{"compound": "gallium phosphide", "system": "vacancy–S defect pair (Vac_Ga–S_P), charge 0, spin 1, about C3v symmetry, nucleus: Ga with 4 P at 2.36 to 2.37 Å, 4.63 Å from the atom with the most spin, mean of 3 alike", "method": "r²SCAN on HSE06 geometries", "remark": "the isotropic part lacks core polarization; in a test radical the isotropic part was over 25% off the all-electron value", "isotropic hyperfine parameter a(⁶⁹Ga) [MHz]": -5.62, "Ga-69 dipolar hyperfine constant A_dip (A∥ = A_iso + 2A_dip) [MHz]": -0.20}